DFT results

When VScO3 in Ibca is calculated with HSE06 (remark: the magnetic order is undecided), the net magnetic moment μ is 0.4 Bohr magnetons per atom. We ran r²SCAN on HgCuSeCl in Pbam and found that its net magnetic moment μ is 0.0 Bohr magnetons per atom. When InAc2Te in Fm-3m is calculated with r²SCAN+rVV10, the net magnetic moment μ is 0.0 Bohr magnetons per atom. When HfTe4 in P21/m is calculated with r²SCAN+rVV10, the net magnetic moment μ is 0.0 Bohr magnetons per atom. We ran r²SCAN+rVV10 on Cd2Si2AsP3 in P-4 and found that its net magnetic moment μ is 0.0 Bohr magnetons per atom. When Pt3Ge2 in Cmcm is calculated with r²SCAN, the net magnetic moment μ is 0.0 Bohr magnetons per atom. When Sr16Cu7FeO28 in P1 is calculated with r²SCAN+U (remark: the magnetic order is undecided), the net magnetic moment μ is 0.1 Bohr magnetons per atom. When CdRh2Sc in Fm-3m is calculated with r²SCAN, the net magnetic moment μ is 0.0 Bohr magnetons per atom.